Computed values

N4 Nb3 Zr1 [#187] by SevenNet-0 (machine-learned potential) -> volume 11.2 Å³ per atom
Mg3 O4 Sr1 [#221] by DFT-PBE -> volume 12.4 Å³ per atom
defect chalcopyrite HgAl2Se4 by DFT-PBEsol -> density 5.339 g/cm³, mean distance to the nearest neighbour 2.444 Å, lattice constant a 5.737 Å, lattice constant c 10.78 Å, mean distance from the Se site to its 3 nearest neighbours 2.492 Å [experiment: a = 5.708, c = 10.74 Å (defect chalcopyrite, 298 K); HgAl2Se4 (spinel, Fd-3m): density 6.06 g/cm³ (metastable high-pressure phase, X-ray density)]
rock-salt ZnO [Fm-3m] by GW (G0W0 from PBE) -> calculated smallest direct gap 3.422 eV [experiment: ZnO (wurtzite, P63mc): band gap 3.37 eV (bulk)]